Within r2SCAN, the Ba3ZnO4(110) surface [Cmc2_1] is found to have a surface energy per unit area of 0.49 J/m^2.
AgHg2BSe4 [Pmn21] was studied in r2SCANh, where its theoretical lowest direct bandgap equals 0.97 eV, its bandgap calculated with spin–orbit coupling (SOC) equals 0.88 eV, its density ρ equals 7.25 g/cm^3 and its energy relative to competing phases equals 20 meV atom⁻¹.
Within perturbation theory (r2SCAN), CuGaSeS [I212121] is found to have a high-frequency dielectric constant used as input to AMSET of 8.3.
Zr6CoAl2 [P-62m] was studied in r2SCAN (remark: the magnetic order is undecided), where its maximum local magnetic moment equals 0.11 μB, its Js equals 0.08 T, its magnitude of the spin polarization at the Fermi level equals 12 % and its energy of the lowest non-ferromagnetic order relative to the ferromagnetic state equals 2 meV per magnetic atom.